Computed values

With optB86b-vdW, we obtain for antiperovskite Ca₃OSn ((001) in-plane biaxial strain of +1.5%, no out-of-plane cell relaxation) an E_strained − E_unstrained of 4.031 meV/atom and a mean in-plane stress σ∥ (positive = tensile) of 2.023 GPa.